DFT results

## NaY₁₁Zr₃TcO₂₄ [P1]
r2SCANh results
remark: the magnetic order is undecided
maximum local magnetic moment: 3.02 μB
μ_0M_s: 0.10 T
energy of the lowest non-ferromagnetic order relative to the ferromagnetic state: 0.0 meV per magnetic atom

## Rb₃W₂O₈ [C2/m]
r2SCAN results
remark: the magnetic order is undecided
maximum local magnetic moment: 0.43 μB
μ_0M_s: 0.05 T

## Pb2Re2O7 [Fd-3m]
r2SCAN results
maximum local magnetic moment: 1.07 μB
μ_0M_s: 0.32 T
Fermi-level spin polarization magnitude: 100 %
energy of the lowest non-ferromagnetic order relative to the ferromagnetic state: 29 meV per magnetic atom

## Sc2Si [I4/mcm]
r2SCAN results
remark: the magnetic order is undecided
maximum local magnetic moment: 0.45 μB
μ_0M_s: 0.35 T
Fermi-level spin polarization magnitude: 4 %
energy of the lowest non-ferromagnetic order relative to the ferromagnetic state: 10 meV per magnetic atom

## LiNb₈O₁₁ [P3̄m1]
r2SCAN results
maximum local magnetic moment: 0.74 μB
μ_0M_s: 0.00 T
Fermi-level spin polarization magnitude: 0.00 %
energy of the lowest non-ferromagnetic order relative to the ferromagnetic state: -72 meV per magnetic atom

## KGdCuWO₆ [P1]
HSE06 results
maximum local magnetic moment: 6.89 μB
μ_0M_s: 0.00 T
energy of the lowest non-ferromagnetic order relative to the ferromagnetic state: -3 meV per magnetic atom

## CaNi₃O₆ [P6₃/m]
r2SCAN+U results
maximum local magnetic moment: 1.67 μB
μ_0M_s: 0.00 T
energy of the lowest non-ferromagnetic order relative to the ferromagnetic state: -4 meV per magnetic atom

## CoFeV₅N₇ [P3m1]
r2SCAN results
remark: the magnetic order is undecided
maximum local magnetic moment: 2.71 μB
μ_0M_s: 0.31 T
Fermi-level spin polarization magnitude: 9 %
energy of the lowest non-ferromagnetic order relative to the ferromagnetic state: 0.0 meV per magnetic atom

## CaPuO₄ [C2/m]
HSE06 results
remark: the magnetic order is undecided
maximum local magnetic moment: 1.95 μB
μ_0M_s: 0.31 T
energy of the lowest non-ferromagnetic order relative to the ferromagnetic state: 3 meV per magnetic atom

## La₆Ga₂Ge [P6̄2m]
r2SCAN results
maximum local magnetic moment: 0.32 μB
μ_0M_s: 0.16 T
Fermi-level spin polarization magnitude: 67 %
energy of the lowest non-ferromagnetic order relative to the ferromagnetic state: 5 meV per magnetic atom

## Co₈Zn₃Ge₅ [Pm3̄m]
r2SCAN results
maximum local magnetic moment: 0.75 μB
μ_0M_s: 0.32 T
Fermi-level spin polarization magnitude: 22 %
energy of the lowest non-ferromagnetic order relative to the ferromagnetic state: 5 meV per magnetic atom

## VO(OH) (vanadium(III) oxide hydroxide) [I4/m]
r2SCAN results
maximum local magnetic moment: 1.51 μB
μ_0M_s: 0.56 T
energy of the lowest non-ferromagnetic order relative to the ferromagnetic state: 1.4 meV per magnetic atom